Calculated properties

RPBE//r2SCAN+rVV10 gives the ligand transfer F* + GeCl4 → Cl* + GeFCl3, which hands Cl to a top Ga atom (originally bonded to 3 F and 2 O) on fluorinated β-Ga2O3(010), with 11.6 F per nm² (1.37 nm² cell) (remark: not checked against measurements; the ligand ends on another atom; the surface is metastable, as it has a lower form) a ΔE$_{rxn}$ (separated reactants → separated products) of -0.11 eV and an energy change on desorption of the gaseous product of -0.73 eV.
r2SCAN+rVV10 gives polar orthorhombic (Pca21) ZrO2 with Y on 6.25% of the cation sites and compensating vacancies on 1.56% of the O sites ((111) film at +2% biaxial strain, one quasi-random Zr30Y2O63 cell) (remark: not checked against measurements) a one third of the trace of the static dielectric tensor at fixed strain of 29.1, a clamped out-of-plane dielectric constant of the film (static) of 28.1, a direction-averaged optical permittivity of 4.96, a static dielectric constant for E ∥ a (long axis), clamped cell of 22.3, a static dielectric constant along b at fixed strain of 30.0 and a low-frequency dielectric constant along [001], the polar axis, at constant strain of 35.0.
r2SCAN+rVV10 predicts that a slab model of the monoclinic Hf$_{0.5}$Zr$_{0.5}$O$_2$ (001) surface (P21/c, free-standing, 4 cation layers) (Hf planes alternating with Zr planes, H$_2$O coverage: 2 per 27 Å² cell on each face) (remark: not checked against measurements; sensitive to the arrangement of H) has a mean nearest-neighbor cation–anion distance in cation layer 1 from the face with higher E$_{vac}$ of 2.139 Å, a mean nearest-neighbor cation–anion distance in cation layer 2 from the face with higher E$_{vac}$ of 2.131 Å, a mean nearest-neighbor cation–anion distance in cation layer 3 from the face with higher E$_{vac}$ of 2.131 Å and a mean nearest-neighbor cation–anion distance in cation layer 4 from the face with higher E$_{vac}$ of 2.139 Å.
DFT (r2SCAN) gives the O impurity at a coherent Rh(111)–Ru(0001) interface (one solute atom per 0.75 nm², with Ru strained -0.6% and -0.6% to fit a 1:1 surface-cell match at 0° rotation) (remark: this method missed its lab check; an idealized interface, with no sites tried inside the Ru; the host has moments that may be an artifact; the conductor would break within itself first) a Rice-Wang change in cleavage work per impurity atom (negative when embrittling), impurity left on the Rh side of the cleaved interface of -3.01 eV and a work of separation with solute minus that without, per area (solute on the Rh side of the fracture) of -0.64 J m⁻².
harmonic transition-state theory on r2SCAN+rVV10//rev-vdW-DF2 predicts that IrCl(CO)* → IrCl* + CO* on Si-terminated IrSi(011) (lattice parameters b < a < c) (remark: the same calculation in rev-vdW-DF2 missed its lab check on barriers) has a base-10 logarithm of the forward reaction rate constant in s⁻¹ at 200 °C of 0.8, a base-10 logarithm of the forward reaction rate constant in s⁻¹ at 300 °C of 2.9, a base-10 logarithm of the forward reaction rate constant in s⁻¹ at 400 °C of 4.3 and a log₁₀(k_−1/s⁻¹), reverse step, per site with θ = 1 for each reacting adsorbate, T = 300 °C of 9.2.
r2SCAN+SOC predicts that Ta$_3$Bi$_2$S$_6$ (space group P6$_3$/mcm) (relaxed using the r2SCAN functional) has a ⟨v$_F$⟩ of 3.55 ×10⁵ m/s.
LAK predicts that SrHg2In2 (space group I4/mmm) (r2SCAN structure) has an a-axis ρ₀λ figure of merit in the constant-mean-free-path approximation of 13.5 ×10⁻¹⁶ Ω m², a ρ₀λ product along c (constant mean free path approximation) of 19.4 ×10⁻¹⁶ Ω m² and a ρλ product (constant mean free path, from the direction-averaged conductivity) of 15.1 ×10⁻¹⁶ Ω m².
HSE06 on r2SCAN geometries gives the I1 stacking fault on (0001) in InN (space group P63mc) (remark: not checked against measurements) a fault energy per unit area of 50.7 mJ/m².
r2SCAN+rVV10//rev-vdW-DF2 predicts that the reaction W((CH3)3CN)2(N(CH3)2)* → W((CH3)3CN)2* + N(CH3)2* on Si-terminated tetragonal WSi2(112) (remark: this method puts whole depositions too far uphill) has a surface reaction energy ΔE, each adsorbate in its own cell of -0.65 eV.
RPBE ΔSCF on r2SCAN+rVV10 geometries predicts that a surface Ru atom (bonded to H, O and 9 Ru; 1.1 Å below the adsorbate-free surface's top heavy atom; one of 6 alike) beside reacted trisilylamine (split into H4NSi3 (on O and Ru) and 5 × H (on Ru)) on (2×2)-O/Ru(0001) (0.25 ML, hcp hollow) (θ = 0.99 nm⁻²) (remark: its lab check passed, but had no case like this; other products may be lower) has a Ru 3d5/2 binding energy (referenced to the Fermi level, calibrated to one measured line) of 280.04 eV and a Ru 3d5/2 binding energy shift relative to the substrate peak of 0.05 eV.
r2SCAN+rVV10 predicts that free-standing single layer of 2H-WSe$_2$ with one Se atom removed (remark: not checked against measurements) has a ΔH$_f$ (neutral, Δμ_Se = 0, bulk Se reference) of 2.90 eV, a ΔE$_f$, neutral charge state, W-rich conditions of 2.09 eV and a ΔE$_f$, neutral charge state, Se-rich conditions of 2.90 eV.
DD-r2SCAN gives Cu on the In site (CuIn) in bixbyite indium(III) oxide (space group Ia-3) (ground-state structure at each charge state q) (remark: not checked against measurements) a defect relaxation volume for q = 0 of -8.8 Å3.
transition-state theory on r2SCAN+rVV10 predicts that the reaction O-H* + HfI4 → O-HfI3* + HI on Cu2O(100) with 5.6 bridging OH per nm² (a model of copper's native oxide) (1.43 nm² cell, gas at 10 Pa) (remark: this method missed its lab check on sticking probabilities; includes a rearrangement of the surface; with estimated vibrations) has a log10 of the prefactor of the reaction from the adsorbed state in s⁻¹ at 250 °C of 12.4 and a base-10 logarithm of the unimolecular rate constant from the adsorbed state in s⁻¹ at 250 °C of 2.4.
hybrid DFT (HSE06) predicts that Ca3Al2Ge2 (space group Immm) (r2SCAN structure, axes a < b < c) has a ballistic conductance per unit area across the (001) plane of 0.0628 ×10¹⁵ S/m², a ballistic conductance per unit area across the (100) plane of 0.259 ×10¹⁵ S/m², a ballistic conductance per unit area across the (010) plane of 0.221 ×10¹⁵ S/m², a ballistic conductance per unit area across the (110) plane of 0.252 ×10¹⁵ S/m², a ballistic conductance per unit area across the (101) plane of 0.253 ×10¹⁵ S/m² and a ballistic conductance per unit area across the (011) plane of 0.217 ×10¹⁵ S/m².
CCSD(T)//ωB97X-D3(BJ) gives the splitting of a free SeCl(NH$_2$) molecule into neutral Se(NH$_2$) and Cl fragments (remark: not checked against measurements) a BDE at 0 K of 2.54 eV.
RPBE//r2SCAN+rVV10 predicts that the reaction imidazole → N2C3H3* + H* (by N-H scission) on clean Mo(110) (slab cell with a surface area of 1.12 nm²) (remark: not checked against measurements) has a ΔE$_r$ for forming the adsorbed products from the non-interacting reactants, with the surface annealed of -1.38 eV.
r2SCAN+rVV10 predicts that a short-circuited SrVO$_3$(001)/Hf$_{0.5}$Zr$_{0.5}$O$_2$(001)/SrVO$_3$(001) capacitor with a polar Pca2_1 film and VO$_2$-terminated electrodes (8 cation planes thick, ordered alloy, cubic perovskite SrVO3 strained to fit the film, abrupt single-domain model, polarization counted from cubic fluorite, planes counted from the interface that the polarization points away from) (remark: not checked against measurements; the electrode is strained by up to 6.8%; an electrode reconstructed) has a mean cation Bader charge q$_{Bader}$ in cation plane 1 of 2.66 e, a mean cation Bader charge q$_{Bader}$ in cation plane 2 of 2.67 e, a mean cation Bader charge q$_{Bader}$ in cation plane 3 of 2.67 e, a mean cation Bader charge q$_{Bader}$ in cation plane 4 of 2.67 e, a mean cation Bader charge q$_{Bader}$ in cation plane 5 of 2.67 e and a mean cation Bader charge q$_{Bader}$ in cation plane 6 of 2.67 e.
PBE0-D3(BJ) gives gaseous [CuH]2 a magnitude of the dipole moment of 5.64 D, an E$_{HOMO}$ of -6.16 eV, a calculated HOMO/LUMO gap, ΔE$_H$-L of 3.23 eV, a ZPVE of 34.1 kJ mol⁻¹, a standard entropy S° at 298 K of 281 J/(mol K) and a strongest IR band position (harmonic) of 1178 cm^-1.
rev-vdW-DF2 gives pseudomorphic Al on bare TiN(100) (remark: the same calculation in r2SCAN+rVV10 missed its lab check on wetting) a formation energy per atom of monolayer 1 relative to the unstrained bulk metal (negative = wetting) of 0.09 eV, an energy cost per atom of growing monolayer 2 from strain-free bulk metal of 0.11 eV, an energy cost per atom of growing monolayer 3 from strain-free bulk metal of 0.16 eV, a change in surface energy on adding the first monolayer, relative to the bulk metal of 0.17 J m⁻² and an E$_b$(1 ML) = (E$_{slab}$ + N E$_{atom}$ − E$_{ML}$/slab)/N of 3.25 eV.
HSE06-D3//r2SCAN+rVV10 gives HfI$_4$(ads) on bare monoclinic-phase WO$_3$(001) (molecularly adsorbed at 0.92 per nm²) (remark: not checked against measurements) an adsorption energy E$_{ads}$ (negative = exothermic) of -2.04 eV.
DFT (r2SCAN) gives a Zn atom (neighbours O at 1.97, 2.03, 2.09 and 2.10 Å; H at 1.70 Å; nearest metal Zn at 2.95 Å; 1.7 Å from the defect) at interstitial H (charge 0; as H on metal; nearest metals Zn at 1.7 Å, In at 2.3 Å, Zn at 2.5 Å, Ga at 2.6 Å and Ga at 3.2 Å) in a-In–Ga–Zn–O with cation ratio In:Ga:Zn = 1:3:6 (remark: a learned potential made the glass; the structure isn't a minimum in HSE06; the isotropic part lacks core polarization; this form is never the stable one in HSE06) a zinc-67 isotropic hyperfine constant of -55.7 MHz, a ⁶⁷Zn hyperfine coupling A$_{xx}$ (smallest-magnitude principal value) of -39.9 MHz, an intermediate-magnitude principal value of the ⁶⁷Zn hyperfine tensor of -55.5 MHz and a largest-magnitude principal value of the ⁶⁷Zn hyperfine tensor of -71.7 MHz.
LAK on r2SCAN geometries gives an O atom (bonded to 2 Ga and 1 Zn; 2.92 Å from the defect) at an O vacancy holding two H (charge +2; as one H on metal and a hydroxyl; the missing O was bonded to 1 Ga and 3 Zn; nearest metals Zn at 1.8 Å, Zn at 1.9 Å, Zn at 2.1 Å, Ga at 2.4 Å and In at 3.4 Å) in a-In–Ga–Zn–O with cation ratio In:Ga:Zn = 1:2:1 (remark: such values missed their lab check; a learned potential made the glass) a ¹⁷O C_Q of 4.64 MHz.
ωB97M-V//PBE0-D3(BJ) gives gaseous [RhCl(CO)2]2 a ground-state spin multiplicity of 1.
r2SCAN+rVV10 gives the etch step (*Ge)(*GeH)(*Si)Si(OH) + HCl(g) → (*Ge)(*GeH)(*Si)SiCl + H2O(g) (HCl replacing OH) on Si$_{0.5}$Ge$_{0.5}$(100) fully covered by OH–Si–Ge–H dimers, with the adsorbates on alternating sides of the row (target Si bound before the step to O at 1.66 Å, another Si at 2.36 Å and two Ge neighbours at 2.40 and 2.47 Å, 1.66 Å bond severed, in-plane cell area 1.22 nm²) (remark: its k-points omit Γ, so the gap may be too wide; one random arrangement of the alloy) a lowest unoccupied eigenvalue of the reacted slab, referenced to the vacuum level, with no gas-phase products present of -3.42 eV.